- a-Si0.8Sc0.2O1.9 gate dielectric on 4H-SiC: r²SCAN with hybrid band edges (remark: a learned potential made the glass; this method failed a lab check: barrier for electrons) conduction-edge offset (insulator minus the semiconductor) 2.886 eV
- HfRu(100) on top of silver indium oxide (01-12): r²SCAN+rVV10 minimum interfacial distance 1.95 Å, interface dipole 0.00 eV
- crystalline CdPt/a-HfO2 stack: r²SCAN with HSE06 band edges (remark: a learned potential made the glass; doubtful) hole barrier height 3.32 eV
- Ni(111) on YF3(010) (β-YF3 structure): r²SCAN+rVV10 film–substrate separation 2.22 Å
- a-Nb0.5Si0.5O1.93N0.21 gate dielectric on gallium nitride: r²SCAN with hybrid band edges (remark: a learned potential made the glass) valence-edge offset (barrier for holes from the semiconductor into the insulator) 0.702 eV
- NiAl(110) on La2SiO5(−101) (X1 oxyorthosilicate structure): r²SCAN+rVV10 (remark: this method failed its lab check) separation work 1.27 J m-2, work of adhesion (limited to the metal's work of cohesion) 1.27 J m-2, Young's contact angle 111 deg
- B-terminated magnesium diboride (0001)–iridium(001) interface: r²SCAN+rVV10 film–substrate separation 1.82 Å
- GaN/Al0.4375Ga0.5625N on AlN(0001): HSE06+SOC (remark: this method failed a lab check: barrier for holes) valence band offset ΔE_v (positive if lower in the second layer) 0.416 eV
- hexagonal molybdenum disulfide (0001) on top of potassium bismuthide (0001): r²SCAN+rVV10 ideal work of separation (W_sep) 0.45 J m-2, minimum interfacial distance 3.13 Å, interface dipole 2.24 eV
- cesium bromide (110) on top of cadmium silicon arsenide (101): r²SCAN+rVV10 ideal work of separation (W_sep) 0.34 J m-2, minimum interfacial distance 2.80 Å, interface dipole -0.67 eV
- neodymium antimonide (100) on top of RbLaO2(0001): r²SCAN+rVV10 (remark: this method failed a lab check: work of separation) ideal work of separation (W_sep) 0.26 J m-2
- a-P0.6Al0.4O2.1 gate dielectric on gallium nitride: r²SCAN with hybrid band edges (remark: a learned potential made the glass) valence-edge offset (barrier for holes from the semiconductor into the insulator) 2.367 eV